O_i point defect near the interface of a-Al2O3 on a-In3GaZn2O8, 2.6 Å into amorphous In3GaZn2O8 from interface 2, bonded to 1 O + 1 Zn at charge +1 and to 1 Ga + 1 In + 1 Zn at charge -2 by TASK (remark: one site in one model; one charge is only metastable; the glass itself may hold the carrier; not converged with the cell's size; the same calculation in HSE06 missed its lab check) → ε(+1/0) − E_VBM, a-In3GaZn2O8 -0.21 eV